Calculated properties

HSE06 hybrid DFT run on Al3Co2Si in Fd-3m, substitutional Fe on the Co site (Fe_Co), 1 in 8 finished: substitution energy = 0.99 eV
HSE06 hybrid DFT run on Sn3Cu10 in P6_3/m, substitutional Ag on the Cu site (Ag_Cu) (site 2 of 4), 1 in 20 finished: substitution energy = 0.33 eV
PET-OMat-S (machine-learned potential) run on HfIrAl5 in P4/mmm, Ti substituting for Hf, 1 in 4 finished: substitution energy = 0.20 eV
r2SCAN meta-GGA run on Ni, Cr at a substitutional site (Cr_Ni), 1 in 27 finished: substitution energy = 0.30 eV
HSE06 hybrid DFT run on double perovskite FeCa2SbO6, substitutional Mn on the Fe site (Mn_Fe), 1 in 4 (remark: not the ground state) finished: substitution energy = -0.11 eV
SOGGA11 run on cubic Laves phase Co2Y in Fd-3m, substitutional Hf on the Y site (Hf_Y), 1 in 8 finished: substitution energy = -0.27 eV
r2SCAN+SOC run on GaInAg2Ca4 in R-3m, substitutional Hg on the Ga site (Hg_Ga), 1 in 4 (remark: doubtful: it includes the strain energy of another functional's geometry) finished: substitution energy = -0.44 eV
r2SCAN+D3(BJ) run on Cd2MgSe3 in P1, substitutional N on the Se site (N_Se) (site 1 of 6), 1 in 12 (remark: doubtful: it includes the strain energy of another functional's geometry) finished: substitution energy = 3.66 eV
r2SCAN meta-GGA run on AuAg2 in P-62m, Cu substituting for Au (site 1 of 2), 1 in 9 finished: substitution energy = 0.40 eV
GGA-PBEsol run on β-BeO, substitutional Fe on the Be site (Fe_Be), 1 in 16 finished: substitution energy = 5.44 eV
GGA-PBEsol run on Ga5InSr3Ba2 in P-6m2, substitutional Cd on the Ga site (Cd_Ga) (3-fold site), 1 in 20 finished: substitution energy = 0.45 eV
r2SCAN meta-GGA run on Si2GeSn in P3m1, Mg substituting for Sn (next to 3 Ge and 1 Si), 1 in 12 (remark: doubtful) finished: substitution energy = 0.49 eV